Calculated properties

zinc-blende BeS in F-43m, -2% uniaxial strain along [110]; GGA-PBEsol; lowest zone-centre optic mode frequency (negative when imaginary) 577.2 cm-1; average lattice thermal conductivity at 300 K 189.8 W/mK; lattice thermal conductivity (κxx + κyy + κzz)/3 at 300 K with one isotope per element 211.5 W/mK
K2MgGeS4 in #121; r²SCAN; lowest zone-centre optic mode frequency (negative when imaginary) 88.27 cm-1; average high-frequency dielectric constant 4.010; long-wavelength refractive index n∞ averaged over polarisation directions 2.002; birefringence (ne − no) 0.122
Cd5ZnTe6 in P3m1; GGA-PBEsol; lowest zone-centre optic mode frequency (negative when imaginary) 18.94 cm-1; average lattice thermal conductivity at 300 K 4.082 W/mK; lattice thermal conductivity perpendicular to the c axis at 300 K 4.179 W/mK; lattice thermal conductivity (κxx + κyy + κzz)/3 at 300 K with one isotope per element 4.139 W/mK
Y2In2AlN5 in #166, [0001], [11-20] shear strain component = +1.5%; GGA-PBEsol; lowest zone-centre optic mode frequency (negative when imaginary) 75.86 cm-1; average high-frequency dielectric constant 8.927; long-wavelength refractive index n∞ averaged over polarisation directions 2.988
Ta3Nb3As3Sb2P in #5, biaxial ε∥ = -0.75%, (001) plane; GGA-PBEsol; lowest zone-centre optic mode frequency (negative when imaginary) 82.67 cm-1
Hf3SnH in #221; HSE; lowest zone-centre optic mode frequency (negative when imaginary) 118.4 cm-1
InGaN2 in #156, -3% strain along [0001], no Poisson relaxation; r²SCAN; lowest zone-centre optic mode frequency (negative when imaginary) 106.7 cm-1
tin dioxide in #62, using the PbO2 cell parameters; HSE; lowest zone-centre optic mode frequency (negative when imaginary) -69.06 cm-1